HSE06 predicts that a Re dopant on an Al site in zinc blende AlP has a distance from the Re atom to its nearest neighbour, P (charge +2) of 2.30 Å, a displacement of the Re atom from the lattice site (charge +2) of 0.05 Å, a distance from the Re atom to its nearest neighbour, P (charge +1) of 2.31 Å, a displacement of the Re atom from the lattice site (charge +1) of 0.03 Å, a distance from the Re atom to its nearest neighbour, P (charge 0) of 2.31 Å and a displacement of the Re atom from the lattice site (charge 0) of 0.01 Å. r2SCAN predicts that a Re dopant on an Al site in cubic GaAl3P4 (space group P-43m) (ordered alloy) has a distance from the Re atom to its nearest neighbour, P (charge -1) of 2.32 Å and a displacement of the Re atom from the lattice site (charge -1) of 0.07 Å.